First-principles data

When diffusion of interstitial Ge in hexagonal TaB2 (#191) is calculated with r2SCAN meta-GGA, the Ge magnetic moment at the saddle point is 0 Bohr magnetons, the transition-state relaxation volume is 29.6 Å³, the shortest Ge-B interatomic distance at the saddle point is 2.11 Å and the shortest Ge-Ta interatomic distance at the saddle point is 2.55 Å.